Task: estimate the r2SCAN+rVV10 result for Nd2Zr3O8Cl2 [Pbcn].
Answer: volume 15.9 Å³ per atom

Q: What does DFT (r2SCAN) give for Ti₄C₃N [R3̄m, no. 166]?
A: The net magnetic moment is 0.00 μB per atom.

Task: estimate the r2SCANh result for MgAl₂SiN₄ [I4̄2m, no. 121].
Answer: calculated least direct gap 4.74 eV, density 3.23 g/cm³ and energy above competing phases 45 meV/atom

Q: What does AFQMC on cohesion (against r2SCAN) give for Mg4ZnO5 [C2/m]?
A: The correction by AFQMC to the cohesive energy is -0.06 eV per atom.